Calculated properties

DD-r2SCAN run on InGaZnO4 (IGZO) [P2/m, no. 10], point defect N_O, cations ordered, O site, first shell of 2 Ga + 2 Zn with mean distance 1.99 Å, m_tot = 1 μB at q = +2 and 2 μB at q = +1, metastable (not lowest-energy) state at q = +1 (remark: one charge is never the lowest (negative U)) finished: configuration coordinate displacement ΔQ for the +2/+1 transition = 3.79 amu^½ Å, maximum ionic displacement between the +2 and +1 charge states = 0.20 Å